the reaction Ru(CH3C(O)CHC(CH2)O)* → Ru* + CH3C(O)CHC(CH2)O* on Al/Ru-terminated RuAl(110) by rev-vdW-DF2 (remark: the saddle has no imaginary mode on a rigid slab) → Ru-O distance in the transition state (breaking bond) 2.33 Å, net Bader charge on the adsorbate in the transition state -2.04 e, zero-point correction to the forward barrier 0.00 eV
reaction Ru(hfac)2(CO)2* → Ru(hfac)(CO)2* + hfac* on Ru(0001), hfac: hexafluoroacetylacetonate by rev-vdW-DF2 (remark: the saddle is mainly another motion than the bond's breaking) → Ru-O distance in the transition state (breaking bond) 2.17 Å, magnitude of the transition state's imaginary frequency (rigid slab) 39 cm-1, net Bader charge on the adsorbate in the transition state -1.48 e, zero-point correction to the forward barrier 0.01 eV